Computed values

[DFT-r2SCAN] Au2InSn in Pmmn, (011) surface, ending in Sn over 2 Au: outward relaxation of surface Sn atoms relative to the slab center = 0.11 angstrom